Computed values

monoclinic ZrO2(-111) ALD starting surface with 4.5 bridging hydroxyls (OH) per nm², reaction O-H* + SiH(NMe2)3 → O-SiH(NMe2)2* + HNMe2 (first ligand exchange), 1.33 nm² cell
functional: HSE06-D3(BJ)//r²SCAN+rVV10
remark: not checked against measurements
reaction energy (from the separated reactants to the separated products): -0.90 eV
reaction energy (from the separated reactants to the separated products, at the best site found): -1.73 eV
reaction energy (from the separated reactants to the adsorbed products, before desorption): -1.51 eV
desorption energy of the gaseous product: 0.61 eV

gas-phase abstraction Ru(C6H6)(chd) + NH2 → Ru(cyclo[CH2CHCHCHCHCH])(C6H6) + NH3, chd: 1,3-cyclohexadiene
functional: transition-state theory with Eckart tunneling on ωB97M-V//ωB97X-D3(BJ)
remark: not checked against measurements
log10 of the rate constant in cm³ molecule⁻¹ s⁻¹ (100 °C, high-pressure limit): -15.3
log10 of the rate constant in cm³ molecule⁻¹ s⁻¹ (200 °C, high-pressure limit): -15.0
log10 of the rate constant in cm³ molecule⁻¹ s⁻¹ (300 °C, high-pressure limit): -14.8
log10 of the rate constant in cm³ molecule⁻¹ s⁻¹ (400 °C, high-pressure limit): -14.5

surface reaction MoO(OH)I2_ads → MoO2I2_ads + H_ads on single-crystal Mo(321)
functional: harmonic transition-state theory on RPBE//rev-vdW-DF2
remark: a bond is so stretched that an adsorbate may be little more than its pieces; the barrier may be far too high, as the path may not begin at the reactant's lowest pose
log10 of the forward rate constant in s⁻¹ (200 °C): 4.6
log10 of the forward rate constant in s⁻¹ (300 °C): 6.1
log10 of the forward rate constant in s⁻¹ (400 °C): 7.2

isolated slab with 6 metal-atom layers built from bulk ferroelectric Pca21 Hf0.5Zr0.5O2 in the (001) orientation, polar axis c, Hf and Zr in alternate planes, at +1.5% biaxial strain, bare, faces named by its polarization as cut
functional: one-shot HSE06 on r²SCAN+rVV10 orbitals and geometries
remark: not checked against measurements; the film left that phase as it relaxed, and what it became depends on the search
excess energy per surface area (mean of both faces, relative to the equally strained crystal): 1.422 J/m²
energy relative to the bulk monoclinic (P21/c) phase without strain: 491.9 meV per cation

sinoite (disilicon dinitride oxide), manganese interstitial migration, path: the lowest for long-range travel along one line, charge +2
functional: PBEsol
remark: the supercell may bias an open shell's anisotropy; not checked against measurements
slope of the migration barrier with tensile biaxial strain in the (001) plane: -115 meV/%
slope of the migration barrier with tensile strain under uniaxial stress along [100]: 17 meV/%

amorphous InGaZnO4 quenched at 270 K/ps, In atom (neighbours O at 2.04, 2.05, 2.06 and 2.11 Å; nearest metal Zn at 3.11 Å; 4.25 Å from the defect) at an O vacancy (charge +1; the missing O was bonded to 2 In and 1 Ga; nearest metals Ga at 1.3 Å, In at 2.3 Å, In at 3.0 Å, Zn at 3.1 Å and Zn at 3.6 Å)
functional: r²SCAN
remark: a learned potential made the glass; it may ionize in a larger cell; this form is never the stable one in HSE06
net s spin on the atom (in its PAW sphere): 0.005 electrons
net p spin on the atom (in its PAW sphere): 0.001 electrons
net d spin on the atom (in its PAW sphere): 0.000 electrons

amorphous ternary oxide containing indium and zinc in a mole ratio of 1 to 5, Zn atom (bonded to 3 O; to 4 O without the defect; 3.99 Å from the defect) at an O vacancy (charge +2; the missing O was bonded to 4 Zn; nearest metals Zn at 1.9 Å, Zn at 2.0 Å, Zn at 2.1 Å, Zn at 2.5 Å and Zn at 2.9 Å)
functional: HSE06 on r²SCAN geometries
remark: such values missed their lab check; a learned potential made the glass
quadrupole coupling C_Q of ⁶⁷Zn: 49.9 MHz

single gas-phase pair of neutral B and Nb atoms, lowest electronic state found, spin-unrestricted
functional: scalar-relativistic r²SCAN
remark: spin-contaminated, so the true ground state's may differ
net number of unpaired spins (0.7 Å apart): 0.00
net number of unpaired spins (0.8 Å apart): 0.00
net number of unpaired spins (0.9 Å apart): 0.00

perovskite SrHfO3 with 1 V_Hf + 2 V_O per 8 f.u., lowest arrangement found, stress-free, space group P1
functional: LDA
remark: not checked against measurements
calculated band gap: 3.00 eV

the reaction CH3CH2CH2* → CH3CHCH2* + H* on W(110)
functional: rev-vdW-DF2
remark: not checked against measurements
reaction energy (each species adsorbed separately): -0.60 eV

amorphous SiO2 with 4.1 OH per nm², O atom (in a molecule with no bond to the surface; bonded to C; accepting an H bond from O) of intact adsorbed CF3COOH, coverage 0.69 per nm²
functional: r²SCAN on r²SCAN+rVV10 geometries
remark: one small patch, and a learned potential made the glass; the surface is metastable, as it has a lower form
Bader charge of O (ground state): -1.20 e
Bader charge of O (with the core hole, counting its charge): -0.68 e
adsorbate's gain of Bader electrons with the core hole (which overstates the charge transfer): 0.09

wurtzite GaN (P63mc), Ge on Ga's site next to interstitial H, net spin 0 μB at charge +2 and 1 μB at charge +1, in a metastable form at charge +2
functional: r²SCAN
remark: one charge is never the lowest (negative U); the pair isn't bound at some charges; this method missed its lab check
transition level above valence band (+2/+1): 1.62 eV
transition level below conduction band (+2/+1): 0.75 eV

O-site N with added F close to the a-Al2O3/a-InGaZnO4 interface, 6.5 Å into the amorphous InGaZnO4 from interface 1
functional: r²SCAN
remark: one site in one model; a metastable level in HSE06; the glass itself may hold the carrier; the same calculation in HSE06 missed its lab check
transition level above valence band of amorphous InGaZnO4 (-1/-2): 1.07 eV

amorphous HfO2 with 6.7 OH per nm², reaction O-H* + APTES → O-Si(OEt)2(C3H8N)* + EtOH (APTES = (3-aminopropyl)triethoxysilane), 1.19 nm² cell
functional: HSE06-D3(BJ)//r²SCAN+rVV10
remark: r2SCAN+rVV10 missed its lab check on barriers; one patch of a glass that a learned potential made
activation barrier (from the adsorbed state): 1.04 eV
transition-state energy (relative to the separated reactants): -1.21 eV

interstitial hydrogen in amorphous indium gallium zinc oxide (In:Ga:Zn = 3:1:2), mean over sites
functional: DD-PBE0 + transition-state theory with r²SCAN prefactors
remark: a learned potential made the glass; not checked against measurements; in r2SCAN it would probably ionise first at some sites
log10 of the lowest-barrier hop's rate per second (charge -1, H moves among the metals, at 100 °C): 1.9
log10 of the lowest-barrier hop's rate per second (charge -1, H moves among the metals, at 250 °C): 5.1
log10 of the lowest-barrier hop's rate per second (charge -1, H moves among the metals, at 400 °C): 6.9

gas-phase reaction WEt5 → WEt4 + Et
functional: ωB97M(2)//PBE0-D3(BJ)
bond dissociation enthalpy at 298 K: 177.5 kJ/mol

the gas-phase dissociation SnH2(thf)⁻ (in loosely held pieces) → SnH2⁻ + THF, thf: tetrahydrofuran
functional: ωB97M-V//ωB97X-D3(BJ)
remark: not checked against measurements
dissociation energy at 0 K: 0.30 eV

single gas-phase pair of neutral B and W atoms, lowest electronic state found, relative to the separate atoms
functional: scalar-relativistic Hartree-Fock
remark: not checked against measurements; lacks spin-orbit coupling, which matters here
interaction energy (0.7 Å apart): 192.0 eV
interaction energy (0.8 Å apart): 114.1 eV
interaction energy (0.9 Å apart): 68.88 eV
interaction energy (1 Å apart): 42.52 eV
interaction energy (1.1 Å apart): 26.35 eV
interaction energy (1.2 Å apart): 16.54 eV

gaseous IrCp(C2H4)2, name: (cyclopentadienyl)bis(ethylene)iridium
functional: PBE0-D3(BJ)//ωB97X-D3(BJ)
remark: not checked against measurements; the ion is at best metastable
adiabatic electron affinity: -0.52 eV
anion vertical detachment energy: 0.47 eV

crystalline silicon (Fd-3m) with 2.3×10²⁰ cm⁻³ of tellurium impurities occupying 0.463% of the lattice sites, periodic array of neutral dopants, at the undoped r2SCAN lattice, no spin-orbit coupling
functional: r²SCAN
remark: not checked against measurements; its carriers are neither clearly free nor bound
shift on doping of the lowest level into which the conduction band edge splits: -0.104 eV
spectral weight of the lowest level into which the conduction band edge splits: 40 %
shift on doping of the second-lowest level into which the conduction band edge splits: -0.046 eV
spectral weight of the second-lowest level into which the conduction band edge splits: 49 %
shift on doping of the third-lowest level into which the conduction band edge splits: 0.274 eV
spectral weight of the third-lowest level into which the conduction band edge splits: 9 %

gaseous [ZnPh2]2
functional: PBE0-D3(BJ)
shortest Zn-C distance (centre to ligand): 1.921 Å
longest Zn-C distance (centre to ligand): 1.938 Å
intrinsic atomic orbital charge on the central Zn: 1.21 e
Bader charge on the central Zn: 0.88 e
distance between the two central atoms: 3.411 Å

HfSiO4 (I41/amd), P on O's site
functional: DD-RSH-CAM
remark: this method missed its lab check on levels
zero phonon line (hole capture at charge -1): 5.16 eV
relaxation energy (hole capture at charge -1): 0.99 eV
mean phonon energy (hole capture at charge -1): 73 meV
lower bound on the Huang Rhys factor (hole capture at charge -1): 13.6
classical barrier to nonradiative capture (hole capture at charge -1): 4.39 eV
emission peak if radiative (hole capture at charge -1): 4.17 eV

dissociation of gas-phase GeH3I⁺ into GeH2I⁺ and H
functional: ωB97M-V//ωB97X-D3(BJ)
remark: not checked against measurements
dissociation energy at 0 K: 1.87 eV

rutile TiO2 with 1 Ge for Ti in 8 formula units, (110) film clamped to the lattice of IrO2, space group Cm, the ideal rutile cell's axes a ≤ b
functional: LDA
remark: the same calculation in r2SCAN+rVV10 missed its lab check; for one orientation of the dopants; the cell is polar, so this may be a frozen ferroelectric's response; r2SCAN+rVV10 missed a lab check of how strain shifts anatase's soft mode; undoped rutile TiO2 comes out much too soft
soft-mode frequency along a: 47 cm-1
soft-mode frequency along b: 47 cm-1
soft-mode frequency along c: 69 cm-1
soft-mode share of the ionic permittivity along a: 0.14
soft-mode share of the ionic permittivity along b: 0.14
soft-mode share of the ionic permittivity along c: 0.47

second transition state in the aqueous oxidation of the Si-Si bond of SiH2(OH)-SiH3 (a cluster model of silicon) by H2O2, 3 further explicit waters, etchant at 1 mol/L, multistep oxidation; at this point: 2 H transfers
functional: ωB97M-V/SMD//B3LYP-D4
Si-Si Wiberg bond order (bond to the leaving group): 0.95
intrinsic atomic orbital charge on the central Si: 0.86 e
intrinsic atomic orbital charge on the leaving Si: 0.32 e

Cl-adsorbed cubic TaN(100) (θ = 7.8 Cl/nm², initially adsorbate-free surface), removal of one surface atom as TaCl5(g), 0.77 nm² cell
functional: r²SCAN+rVV10
remark: not checked against measurements; an upper bound; r2SCAN+rVV10's magnetism here may be an artefact; the starting surface has a lower form
removal energy (at the easiest site found, with any ligands taken from the surface): 5.38 eV

tantalum phosphide (I4_1md, no. 109), freestanding [110]-oriented nanowire, 0.77 nm in diameter,, 14 atoms per repeat, as Ta7P7, 300 K, current along the wire
functional: RPBE on rescaled r²SCAN geometries
remark: not checked against measurements; partly reconstructed from the ideal cut
ballistic conductance (Fermi level shifted by -0.2 eV): 2.28 G₀
ballistic conductance (Fermi level shifted by -0.1 eV): 2.92 G₀
ballistic conductance (Fermi level shifted by +0.1 eV): 2.02 G₀
ballistic conductance (Fermi level shifted by +0.2 eV): 2.38 G₀

surface reaction Al(N(CH3)2)2I(ads) → Al(N(CH3)2)I(ads) + N(CH3)2(ads) on Al3Sc(111) with mixed Al/Sc termination
functional: RPBE//rev-vdW-DF2
activation barrier from the adsorbed reactant: 0.72 eV
energy of the transition state relative to the gas-phase reactant: 0.14 eV

Pt grown pseudomorphically on Nb(110)
functional: rev-vdW-DF2
remark: the same calculation in r2SCAN+rVV10 missed its lab check on wetting
energy per atom to add monolayer 1 from the unstrained bulk metal (negative if it wets): -1.07 eV
energy per atom to add monolayer 2 from the unstrained bulk metal: 0.37 eV
energy per atom to add monolayer 3 from the unstrained bulk metal: 0.19 eV
change in surface energy from the first monolayer, against the bulk metal: -2.25 J/m²
energy per atom to bury the first monolayer under the substrate's top layer: 0.45 eV

Hf2Si (I4/mcm), randomly placed Si atoms on Hf sites, 6.2 per 100 lattice sites, or 9% of the Hf sites
functional: PBEsol
shortest distance from Si to the nearest Si: 2.38 Å
shortest distance from Si to the nearest Hf: 2.66 Å
shortest distance from Hf to the nearest Hf: 2.83 Å

SiH2SiH2(ads) → 2 SiH2(ads) on Mo3Si(110) with Si termination
functional: harmonic transition-state theory on r²SCAN+rVV10//rev-vdW-DF2
remark: the same calculation in rev-vdW-DF2 missed its lab check on barriers; a lower path, on which other bonds change too, may exist
log10 of the forward rate constant in s⁻¹ (200 °C): 3.2
log10 of the forward rate constant in s⁻¹ (300 °C): 4.8
log10 of the forward rate constant in s⁻¹ (400 °C): 5.9
log10 of the backward rate constant in s⁻¹ (300 °C, per site at unit coverages): 4.6

Si(110) surface with all other sites capped by H, band of the wag of SiH2 bonded to Ge and Si (one mode per cell) at the reacting site after the step Si2H6(g) → Si2H5* + H* (at two bonded surface atoms (bare Ge and bare Ge)), 1.3 nm² cell
functional: r²SCAN+rVV10
remark: the product may have lower forms
harmonic wavenumber: 723 cm-1
harmonic wavenumber with D in place of H: 548 cm-1